crystal & case & method & shortest nonbonded distance from adsorbate H to surface Cl [Å] \\
\hline
HexSH adsorbed on Si(100)-(2×1), with one Cl on each dimer atom & molecular adsorption, coverage 0.85 nm⁻² & r2SCAN+rVV10 & 2.80 \\